Simulation summary

Fe3Co8Ga5 (R-3m), neutral Fe vacancy (site 1 of 2), 48-atom cell, from the pure elements / MACE-MPA-0 (machine-learned potential) / defect formation enthalpy ΔH_f 1.75 eV
tetragonal Ge₂C (I4₁/amd), (110) surface plane, 3.7-Å-thick slab / MACE-MPA-0 (machine-learned potential) / surface energy γ 1.34 J/m2
tetragonal SrRbCl₂Br (P4/mbm), (100) surface plane, 11.4-Å-thick slab / GW (G0W0@r2SCAN) / calculated E_g 7.63 eV
rhombohedral SnCu₃Cs₂F₁₂ (R3̄m), neutral Va_Cu, simulation box of 36 atoms / r²SCAN (remark: not the ground state) / average displacement of first-nearest-neighbor atoms away from the defect site 0.522 Å / largest displacement of a host atom 0.861 Å
orthorhombic AuRbCsP (Ama2) / HSE / calculated E_g 1.55 eV
TaNb2Fe8Al (P3m1), Co substituting for Fe (site 2 of 4), 1 in 24 / vdW-DF2 / D(E) averaged from about 0.4 eV below to about 0.4 eV above E_F 1.241 states/eV per atom / spin polarization around the Fermi energy -4.80 % / net spin magnetization integrated over the cell 26.8 μ_B / highest spin moment of any atom 1.439 μ_B
monoclinic Co₂RhIr₃Ru₄ (C2) / GGA-PBEsol / ΔE_f 0.05 eV atom⁻¹
cubic BiNiZr (F4̄3m), Cu_Ni, substituted fraction x = 1/8 / HSE (remark: doubtful: the cell may not be fully relaxed) / D(E) averaged from about 0.4 eV below to about 0.4 eV above E_F 0.479 states/eV per atom
hexagonal HfN (P6₃/mmc), (101̄0) surface plane, 13.5-Å-thick slab / r²SCAN / WF 3.94 eV; vs measured: HfN (Fm-3m): work function = 3.7 eV
orthorhombic TaO₂F (Imma), Hf_Ta, substituted fraction x = 1/8 / GAM (remark: doubtful) / net spin magnetization integrated over the cell 0.337 μ_B / highest spin moment of any atom 0.036 μ_B
In4AlP2As3 (Cm), (010) surface, 8.4 Å film / GGA-PBEsol / calculated lowest direct bandgap 1.173 eV
moissanite-6H (SiC), F_C (site 1 of 3), substituted fraction x = 1/24 / PBE0 (remark: doubtful) / net spin magnetization integrated over the cell 0.500 μ_B / highest spin moment of any atom 0.005 μ_B